Calculated properties

orthorhombic Ba5Sn2P6 (Pbam) / r2SCAN+rVV10 / electron mass (along c): 0.15 m_e / electron mass (along b): 0.36 m_e / electron mass (along a): 0.51 m_e
monoclinic CsRb5Br6 (C2/m) / r2SCAN+rVV10 / electron mass (at 3° from the normal to the ab plane): 0.38 m_e / electron mass (across that direction): 0.39 m_e
monoclinic Ce4FeO10 (P2/c) / r2SCAN+U / electron mass (along c): 1.1 m_e / electron mass (along b): 1.4 m_e
Cs2LiAsO4 (Cmc21) / r2SCAN / electron mass (along b): 0.40 m_e / electron mass (along c): 0.47 m_e / electron mass (along a): 0.49 m_e
orthorhombic yttrium monoxide (YO) (Pmmn) / r2SCAN / electron mass (along c): 2.2 m_e / electron mass (along a): 2.8 m_e / electron mass (along b): 8.5 m_e
Tl2ThBr4Cl2 (C2/m) / r2SCAN+rVV10 / electron mass (at 18° from the normal to the bc plane): 0.39 m_e / electron mass (along b): 0.50 m_e / electron mass (at 18° from c): 0.85 m_e
hexagonal Na6MoAs4 (P63mc) / r2SCAN+rVV10 / electron mass (in the ab plane): 3.2 m_e / electron mass (along c): 1.2 m_e
(NH4)2CrF5·6H2O (P-3c1) / r2SCAN+U+rVV10 / electron mass (in the ab plane): 35 m_e / electron mass (along c): 30 m_e
rhombohedral InSnBr3 (R-3) / r2SCAN+rVV10 / electron mass (in the ab plane): 1.1 m_e / electron mass (along c): 0.66 m_e
rhombohedral SrCoF6 (R-3) / r2SCAN+U / electron mass (in the ab plane): 10 m_e / electron mass (along c): 11 m_e
trigonal MnPaAsO6 (P-31c) / r2SCAN+U / electron mass (in the ab plane): 13 m_e / electron mass (along c): 43 m_e
rhombohedral ordered Sn0.125Ge0.875Te (R3m) / r2SCAN+rVV10 / electron mass (in the ab plane): 0.45 m_e / electron mass (along c): 0.11 m_e